First-principles data

Q: What does r2SCAN+rVV10 give for Ag₅SbPON (space group P2₁, no. 4)?
A: The V/N is 17.1 Å^3/atom.

Q: What does r²SCAN give for MgTi₂Se₃ (space group P6₃/mmc, no. 194)?
A: The magnetic moment is 0.00 Bohr magnetons per atom.

Task: estimate the r²SCAN result for TiW₂Fe (space group Fm3̄m, no. 225).
Answer: heat of formation 0.25 eV/atom

Task: estimate the r2SCAN+U result for Mn2O(PO4) (space group C2/c).
Answer: mass density 3.97 g cm⁻³ and ΔE vs. competing phases 21 meV/atom

Task: estimate the r2SCAN+U result for Li₂MgFeO₄ (space group C222₁, no. 20).
Answer: bulk modulus B 121 GPa

Task: estimate the r2SCAN+rVV10 result for Li2Ba4TiTcO6F6 (space group I4/mmm).
Answer: V/N 12.9 Å^3/atom

Task: estimate the r²SCAN result for MnSi(100) (space group P2₁/c, no. 14).
Answer: work function 4.91 eV

Q: What does r²SCAN give for Sc₂TiS₄ (space group Fd3̄m, no. 227)?
A: The V/N is 21.7 Å^3/atom.

Q: What does HSE give for LiCuPO₃F (space group Pnma, no. 62)?
A: The calculated E_g (direct) is 4.55 eV, the mass density is 2.43 g cm⁻³ and the ΔE vs. competing phases is 125 meV/atom.

Task: estimate the r²SCAN result for Zn₂TiMoN₄ (space group P3m1, no. 156).
Answer: V/N 10.5 Å^3/atom

Task: estimate the PBEsol+DMFT at 600 K with a fixed double counting, paramagnetic result for Pd2Se (space group Pnma).
Answer: DMFT spectral gap in the paramagnetic state 0.0 eV, DFT+DMFT mass enhancement factor 1.08, Sommerfeld coefficient γ per formula unit from DMFT 4.4 mJ/(mol K²), maximum DMFT instantaneous local moment √⟨m_z²⟩ 0.79 Bohr magnetons and max. long-lived local moment m_z (DMFT, PM phase) 0.05 Bohr magnetons
In the lab, Pd2Se (phase not stated) shows a band gap of 0 eV (a metal, no gap).

Q: What does G0W0 with the Bethe-Salpeter equation (from r2SCAN) give for ScGaAl₂O₆ (space group R3, no. 146)?
A: The calculated optical bandgap at the G0W0/BSE level is 6.80 eV, the lowest G₀W₀-BSE excitation energy at Q = 0 is 6.80 eV and the calculated excitonic binding energy entering the optical bandgap is 0.58 eV.

Task: estimate the r²SCAN result for HfTaIr₆ (space group Fm3̄m, no. 225).
Answer: mass density 20.85 g cm⁻³, ΔE vs. competing phases -2 meV/atom and total density of states (TDOS) at E_F 0.47 per eV per atom

Task: estimate the r2SCAN+rVV10 result for CeNb₂Sb₄ (space group Cmmm, no. 65).
Answer: maximum local magnetic moment 1.01 Bohr magnetons, magnetization 0.00 T, absolute spin polarisation at the Fermi level 0.00 % and energy change from FM to the most stable non-FM ordering -7 meV per magnetic atom

Q: What does r²SCAN give for TiIn₂Ge (space group Cmcm, no. 63)?
A: The magnetic moment is 0.00 Bohr magnetons per atom.

Task: estimate the a learned potential, on a structure that the potential relaxed and DFT didn't result for TiFeRuBe (space group F-43m).
Answer: volume after relaxation with a machine-learning interatomic potential instead of DFT 12.14 Å^3/atom, ΔE_f with both energy and relaxation from an ML potential instead of DFT -0.200 eV/atom and MLP-predicted formation energy with respect to competing phases for a structure relaxed by the MLP only, without DFT 285 meV/atom